DFT results

| Compound | Space group | Functional | Formation energy [eV per atom] | observed |
|---|---|---|---|---|
| La2MnVO6 | No. 14 | r2SCAN+U | -3.14 | - |
| La2InSn2 | No. 71 | DFT (r2SCAN) | -0.77 | - |
| hafnium dioxide | No. 87 | DFT (r2SCAN) | -3.66 | HfO2 (phase not stated): formation enthalpy -1118 kJ/mol (298 K) |
| YAuGa | No. 194 | DFT (r2SCAN) | -0.89 | - |